ScAlN2 in Pmmn was studied in DFT (r2SCAN), where its theoretical direct gap Eg,dir equals 1.309 eV. Within hybrid DFT (HSE06), rhombohedral Rb3YBr6 in R-3 (on the lattice of Rb3ScBr6) is found to have a theoretical direct gap Eg,dir of 5.659 eV. triclinic Li2MgSiSe3S in P1 was studied in B3LYP, where its theoretical direct gap Eg,dir equals 4.307 eV. rhombohedral KAg2SbCl6 in R-3 was studied in hybrid DFT (HSE06), where its theoretical direct gap Eg,dir equals 4.183 eV. Experiment gives unstrained MgSiP2 (chalcopyrite, I-42d) a band gap of 2.03 eV (298 K, pseudodirect, E perpendicular to c, photoconductivity). chalcopyrite MgSiP2 in I-42d (-2.25% uniaxial strain along [001], other dimensions held) was studied in DD-r2SCANH, where its theoretical direct gap Eg,dir equals 2.009 eV. Within DFT (r2SCAN), monoclinic Na2LiS3 in Cm is found to have a theoretical direct gap Eg,dir of 2.232 eV. Within rVV10, monoclinic ordered Sn0.75Ge0.25Se in Pm is found to have a theoretical direct gap Eg,dir of 0.807 eV. Within HSE06+D3(BJ), SnGeSSe3 in P3m1 is found to have a theoretical direct gap Eg,dir of 1.174 eV. Within hybrid DFT (HSE06), trigonal RbZnInBr6 in P312 is found to have a theoretical direct gap Eg,dir of 3.962 eV, a directional harmonic mean hole mass ⟨1/mh*⟩⁻¹ of 1.416 m0, a G_VRH of 5.98 GPa, a VRH Young's modulus of 15.78 GPa, an elastic stiffness c11 of 32.71 GPa and an elastic stiffness c12 of 15.54 GPa. tetragonal AlB2N2P in I-4m2 (at 5 GPa) was studied in DFT (PBEsol), where its theoretical direct gap Eg,dir equals 1.011 eV. Within HSE06+D3(BJ), trigonal ZrHf2S2Se4 in P3m1 is found to have a theoretical direct gap Eg,dir of 1.647 eV, a directional harmonic mean hole mass ⟨1/mh*⟩⁻¹ of 0.275 m0, a G_VRH of 32.28 GPa, a VRH Young's modulus of 77.84 GPa, an elastic stiffness c11 of 139.5 GPa and an elastic stiffness c12 of 26.22 GPa. orthorhombic NaYSeTe in I212121 (+1.6% biaxial strain in the (001) plane, other dimensions held) was studied in hybrid DFT (HSE06), where its theoretical direct gap Eg,dir equals 3.214 eV.